* CdRu₂Sc₃ (space group P4/mmm, #123): DFT (r2SCAN) λ at the reflectance dip 420 nm, reflectance at the dip 40 %
* AgPd₁₂Y₃ (space group P4/mmm, #123): DFT (r2SCAN) λ at the reflectance dip 660 nm, reflectance at the dip 43 %
* LaPPt (space group P-6m2, #187): DFT (r2SCAN) λ at the reflectance dip 520 nm, reflectance at the dip 36 %
* Ag₂AlPd₂Sr (space group Cmmm, #65): DFT (r2SCAN) λ at the reflectance dip 490 nm, reflectance at the dip 52 %
* calcium ferrate(IV) (space group Pnma, #62): r2SCAN+U λ at the reflectance dip 660 nm, reflectance at the dip 23 %
* Al₃Ga₄La₂Zn (space group P-4m2, #115): DFT (r2SCAN) λ at the reflectance dip 500 nm, reflectance at the dip 59 %
* HfTaTe₄ (space group P2/m, #10): r2SCAN+rVV10 λ at the reflectance dip 540 nm, reflectance at the dip 25 %
* MgPtZn2 (space group Pmmn): DFT (r2SCAN) λ at the reflectance dip 440 nm, reflectance at the dip 40 %
* Ag₃In₂Sr₂ (space group Cmcm, #63): DFT (r2SCAN) λ at the reflectance dip 670 nm, reflectance at the dip 54 %
* La₂NiTe (space group R-3m, #166): r2SCAN+rVV10 λ at the reflectance dip 720 nm, reflectance at the dip 27 %
* Nb3O (space group R-3c): DFT (r2SCAN) λ at the reflectance dip 420 nm, reflectance at the dip 53 %
* HfNi₃ (space group P6₃/mmc, #194): DFT (r2SCAN) λ at the reflectance dip 480 nm, reflectance at the dip 57 %
* CoMg₂Sc (space group P4mm, #99): DFT (r2SCAN) λ at the reflectance dip 630 nm, reflectance at the dip 50 %
* InPtRuZr (space group I-4m2, #119): DFT (r2SCAN) λ at the reflectance dip 500 nm, reflectance at the dip 50 %
* AsAu₅Ca₆ (space group Immm, #71): DFT (r2SCAN) λ at the reflectance dip 440 nm, reflectance at the dip 44 %
* TeTi₅ (space group P-62m, #189): DFT (r2SCAN) λ at the reflectance dip 530 nm, reflectance at the dip 55 %
* ordered ZnGa₀.₂₅Al₁.₇₅ (space group P-3m1, #164): DFT (r2SCAN) λ at the reflectance dip 670 nm, reflectance at the dip 84 %
* InSb₂Zr₅ (space group I4/mcm, #140): DFT (r2SCAN) λ at the reflectance dip 430 nm, reflectance at the dip 38 %
* Ge₅La₃ (space group P-62c, #190): DFT (r2SCAN) λ at the reflectance dip 390 nm, reflectance at the dip 43 %
* AsCHf₂ (space group P6₃/mmc, #194): DFT (r2SCAN) λ at the reflectance dip 480 nm, reflectance at the dip 38 %
* Co₂NNiZn (space group P4/mmm, #123): DFT (r2SCAN) λ at the reflectance dip 430 nm, reflectance at the dip 36 %
* Ga₂Sn₃Sr₂ (space group Cmcm, #63): DFT (r2SCAN) λ at the reflectance dip 450 nm, reflectance at the dip 53 %
* YSc2Rh3 (space group P4/mmm): DFT (r2SCAN) λ at the reflectance dip 420 nm, reflectance at the dip 30 %
* LaNiIr (space group P-6m2): DFT (r2SCAN) λ at the reflectance dip 550 nm, reflectance at the dip 55 %